{"formula": "Sc2In", "sg": "P63/mmc", "xc": "PBEsol", "density of electronic states g(E) within roughly 0.2 eV on either side of the Fermi level [states/eV per atom]": 1.387}
{"formula": "Cu", "sg": "Fm-3m", "case": "(111) surface, 22.7 Å film", "xc": "PBEsol+D3(BJ)", "density of electronic states g(E) within roughly 0.2 eV on either side of the Fermi level [states/eV per atom]": 0.313}
{"formula": "C54 titanium disilicide", "case": "(100) face, film 4.8 angstroms in thickness", "xc": "PBEsol", "density of electronic states g(E) within roughly 0.2 eV on either side of the Fermi level [states/eV per atom]": 0.617}
{"formula": "CaMg2", "case": "(10-10) slab, thickness ≈ 11 Å, Y substituted for the outermost Ca", "xc": "PBEsol", "remark": "doubtful", "density of electronic states g(E) within roughly 0.2 eV on either side of the Fermi level [states/eV per atom]": 0.906}
{"formula": "ordered NbAs0.5P0.5", "sg": "Imm2", "case": "(100) face, film 8.4 angstroms in thickness", "xc": "PBEsol", "density of electronic states g(E) within roughly 0.2 eV on either side of the Fermi level [states/eV per atom]": 0.700}
{"formula": "MoP (molybdenum monophosphide)", "sg": "P63/mmc", "case": "(10-10) face, film 5.5 angstroms in thickness", "xc": "PBEsol", "density of electronic states g(E) within roughly 0.2 eV on either side of the Fermi level [states/eV per atom]": 0.686}
{"formula": "La (lanthanum metal)", "case": "(10-10) slab, thickness ≈ 10 Å, Li substituted for the outermost La", "xc": "r2SCAN+rVV10", "density of electronic states g(E) within roughly 0.2 eV on either side of the Fermi level [states/eV per atom]": 1.159}
{"formula": "Nb2Mo3", "sg": "C2/m", "case": "(100) face, film 13.1 angstroms in thickness", "xc": "PBEsol", "density of electronic states g(E) within roughly 0.2 eV on either side of the Fermi level [states/eV per atom]": 0.744}
{"formula": "WSiC2", "sg": "R3m", "case": "(11-20) surface, 7.7 Å film", "xc": "rev-vdW-DF2", "density of electronic states g(E) within roughly 0.2 eV on either side of the Fermi level [states/eV per atom]": 0.403}
{"formula": "TaTiSi2", "case": "(100) slab, thickness: approx. 7 Å, indexing: ordered cell, substitution: Nb for outermost Ti", "xc": "PBE", "density of electronic states g(E) within roughly 0.2 eV on either side of the Fermi level [states/eV per atom]": 0.750}
{"formula": "rutile vanadium(IV) oxide", "sg": "P42/mnm", "xc": "PBE", "density of electronic states g(E) within roughly 0.2 eV on either side of the Fermi level [states/eV per atom]": 0.482, "degree of spin polarisation around EF [%]": 91.10, "maximum spin magnetic moment on a single atom [μ_B]": 1.029}
{"formula": "1T-titanium(IV) selenide", "case": "freestanding sheet, layer number N = 1", "xc": "LDA", "density of electronic states g(E) within roughly 0.2 eV on either side of the Fermi level [states/eV per atom]": 0.303}
{"formula": "NiFe", "sg": "P-6m2", "case": "(11-20) face, film 8.6 angstroms in thickness", "xc": "PBEsol", "density of electronic states g(E) within roughly 0.2 eV on either side of the Fermi level [states/eV per atom]": 1.044, "degree of spin polarisation around EF [%]": -56.00, "maximum spin magnetic moment on a single atom [μ_B]": 2.944}
{"formula": "Na2Au2PbGe", "sg": "Cm", "case": "(010) face, film 9.3 angstroms in thickness", "xc": "r2SCAN", "density of electronic states g(E) within roughly 0.2 eV on either side of the Fermi level [states/eV per atom]": 0.313}
{"formula": "alpha-ditantalum carbide", "sg": "P-3m1", "case": "(10-10) face, film 5.4 angstroms in thickness", "xc": "PBEsol", "density of electronic states g(E) within roughly 0.2 eV on either side of the Fermi level [states/eV per atom]": 0.968}
{"formula": "bcc Fe", "sg": "Im-3m", "case": "(111) surface, 7.2 Å film", "xc": "PBE", "density of electronic states g(E) within roughly 0.2 eV on either side of the Fermi level [states/eV per atom]": 1.070, "degree of spin polarisation around EF [%]": -9.60, "maximum spin magnetic moment on a single atom [μ_B]": 2.983}
{"formula": "LaMnSi2", "sg": "Cmcm", "case": "(001) face, film 10.0 angstroms in thickness", "xc": "LDA", "density of electronic states g(E) within roughly 0.2 eV on either side of the Fermi level [states/eV per atom]": 0.665, "degree of spin polarisation around EF [%]": -14.53, "maximum spin magnetic moment on a single atom [μ_B]": 2.530}
{"formula": "ZrTiGe2Si2", "sg": "C2", "case": "(100) face, film 6.6 angstroms in thickness", "xc": "PBEsol", "density of electronic states g(E) within roughly 0.2 eV on either side of the Fermi level [states/eV per atom]": 0.576}
{"formula": "δ′-NbN", "sg": "P63/mmc", "case": "(10-10) surface, 7.8 Å film", "xc": "rev-vdW-DF2", "density of electronic states g(E) within roughly 0.2 eV on either side of the Fermi level [states/eV per atom]": 0.478}
{"formula": "IrPd", "sg": "P4/mmm", "xc": "PBEsol", "density of electronic states g(E) within roughly 0.2 eV on either side of the Fermi level [states/eV per atom]": 1.307}
{"formula": "NbMo2", "sg": "Fmmm", "xc": "PBEsol", "density of electronic states g(E) within roughly 0.2 eV on either side of the Fermi level [states/eV per atom]": 0.525, "average band velocity magnitude at EF [10⁵ m/s]": 8.064, "Voigt–Reuss–Hill shear modulus [GPa]": 105.0, "polycrystalline Young's modulus (Hill) [GPa]": 276.3, "VRH Poisson's ratio": 0.316, "vL (polycrystal) [km/s]": 6.279}
{"formula": "ordered Hf0.5Zr0.5N", "sg": "C2/m", "case": "(010) face, film 7.9 angstroms in thickness", "xc": "vdW-DF-cx", "density of electronic states g(E) within roughly 0.2 eV on either side of the Fermi level [states/eV per atom]": 0.583}
{"formula": "MoPI", "sg": "P63mc", "xc": "r2SCAN", "density of electronic states g(E) within roughly 0.2 eV on either side of the Fermi level [states/eV per atom]": 0.301}
{"formula": "PtCu2", "sg": "P-3m1", "case": "(11-20) face, film 6.7 angstroms in thickness", "xc": "LDA", "density of electronic states g(E) within roughly 0.2 eV on either side of the Fermi level [states/eV per atom]": 0.643}
{"formula": "FeB-type titanium monosilicide", "case": "(001) face, film 9.9 angstroms in thickness", "xc": "PBE", "density of electronic states g(E) within roughly 0.2 eV on either side of the Fermi level [states/eV per atom]": 0.856}
{"formula": "AuAg3", "sg": "Pmmn", "case": "(001) face, film 10.0 angstroms in thickness", "xc": "PBE", "remark": "doubtful: the k-mesh, or the interpolation on it, may be too coarse", "density of electronic states g(E) within roughly 0.2 eV on either side of the Fermi level [states/eV per atom]": 0.256}
{"formula": "rock salt scandium monoselenide", "sg": "Fm-3m", "case": "(001) face, film 5.4 angstroms in thickness", "xc": "PBE", "density of electronic states g(E) within roughly 0.2 eV on either side of the Fermi level [states/eV per atom]": 0.520}
{"formula": "La2CdSi", "sg": "Amm2", "case": "(010) face, film 6.8 angstroms in thickness", "xc": "LDA", "density of electronic states g(E) within roughly 0.2 eV on either side of the Fermi level [states/eV per atom]": 1.160}
{"formula": "TaC", "case": "(11-20) film, about 8 Å thick, with W for the outermost Ta", "xc": "PBEsol", "density of electronic states g(E) within roughly 0.2 eV on either side of the Fermi level [states/eV per atom]": 0.598}
{"formula": "MnCoAl2", "sg": "P4/mmm", "case": "(110) surface, 7.9 Å film", "xc": "PBE", "density of electronic states g(E) within roughly 0.2 eV on either side of the Fermi level [states/eV per atom]": 0.787, "degree of spin polarisation around EF [%]": -8.46, "maximum spin magnetic moment on a single atom [μ_B]": 3.118}
{"formula": "Cs4PF", "sg": "Pmn21", "case": "(100) face, film 11.4 angstroms in thickness", "xc": "PBEsol", "density of electronic states g(E) within roughly 0.2 eV on either side of the Fermi level [states/eV per atom]": 0.329}
{"formula": "Co2Cu", "sg": "P2/m", "xc": "r2SCAN", "density of electronic states g(E) within roughly 0.2 eV on either side of the Fermi level [states/eV per atom]": 0.662, "degree of spin polarisation around EF [%]": -59.78, "maximum spin magnetic moment on a single atom [μ_B]": 1.951}